Calculated properties

| compound | symmetry | method | remark | electron effective mass [electron masses] |
|---|---|---|---|---|
| LiRhS2 | P-3m1 | r2SCAN | - | 0.60 |
| Ca5Au2O8 | I4/mmm | SG4 | - | 0.54 |
| MgHg2Te3 | Cmc21 | r2SCAN | - | 0.07 |
| GaAlTe3 | Cmc21 | LDA | doubtful | 0.22 |
| In2Ga3AlP6 | P3m1 | PBEsol | - | 0.17 |
| RbNa2YCl6 | R3 | r2SCAN | - | 5.38 |
| YScIn2N4 | C2/m | SOGGA | - | 0.19 |
| In3AlP2Sb2 | P3m1 | HISS | - | 0.11 |
| Cs3NaMo2O8 | P-3m1 | r2SCAN | - | 4.13 |
| Cs2SnBrCl3I2 | Fmm2 | PBEsol | - | 0.35 |
| InGa6P7 | I-4m2 | PBEsol | - | 0.28 |
| Li2TiTeO6 | R3 | PBEsol | doubtful | 1.09 |